First-principles data

Crystal  Symmetry  System  Functional  Remark  Result
tetragonal MoSe12W3  P4mm  -  PET-MAD-S 1.6 (machine-learned potential)  doubtful: it relaxed to a cell whose proportions differ from the given one's by over 8%  wavenumber of the lowest-lying optical phonon at the Brillouin zone centre (negative if imaginary) -38.62 cm⁻¹
monoclinic Al3Ga2InP6  Pm  -  PET-OMat-S+D3(BJ) (machine-learned potential)  -  wavenumber of the lowest-lying optical phonon at the Brillouin zone centre (negative if imaginary) 59.04 cm⁻¹
orthorhombic MoTaW2  Pmmm  -  PET-MAD-S 1.6 (machine-learned potential)  -  wavenumber of the lowest-lying optical phonon at the Brillouin zone centre (negative if imaginary) 121.0 cm⁻¹
1T-HfSe2  P-3m1  -  SevenNet-0+D3(BJ) (machine-learned potential)  -  wavenumber of the lowest-lying optical phonon at the Brillouin zone centre (negative if imaginary) 101.6 cm⁻¹
Pt3Te2  -  two-dimensional structure, biaxial in-plane strain ε = -1%  PET-OMat-S (machine-learned potential)  -  wavenumber of the lowest-lying optical phonon at the Brillouin zone centre (negative if imaginary) 30.40 cm⁻¹
MgAl2ZrO6  P4/mmm  -  SevenNet-0 (machine-learned potential)  -  wavenumber of the lowest-lying optical phonon at the Brillouin zone centre (negative if imaginary) -233.1 cm⁻¹
ZB AsIn  -  [001]–[110] shear strain: +6.75%  GFN1-xTB (tight binding)  -  wavenumber of the lowest-lying optical phonon at the Brillouin zone centre (negative if imaginary) 224.2 cm⁻¹
monoclinic GeMgO6Sc2  P21/c  at 5 GPa  r²SCAN  -  wavenumber of the lowest-lying optical phonon at the Brillouin zone centre (negative if imaginary) 116.0 cm⁻¹; average high-frequency dielectric constant 4.220; n∞ (orientational average) 2.054